Computed values

formula	symmetry	functional	remark	E_form [eV/atom]
GeHfRu₄Zn₂	No. 123	PBEsol	-	-0.28
Ag₄CdLa₅	No. 123	AM05	doubtful: it includes the strain energy of another functional's geometry	-0.16
Co₅FePt₆	No. 71	PBEsol	-	0.05
In₄Sb₃Se	No. 25	r2SCAN	-	-0.15
B₃Fe₂Ir	No. 155	r2SCAN	-	-0.04
RhRuAl	Fmmm	r2SCAN	doubtful: it includes the strain energy of another functional's geometry	-0.24
Ag₂PtSn₄	No. 12	OFR2	-	-0.16
BaLiP	No. 194	r2SCAN	-	-1.11